{"formula": "La2Pd2O5", "sg": "P42/m", "xc": "HSE06", "ε∞": 5.54, "optical refractive index": 2.35, "optical anisotropy Δn": 0.260, "below-gap reflectance": 0.163, "electronic dipole polarizability [Å³ per formula unit]": 18.2}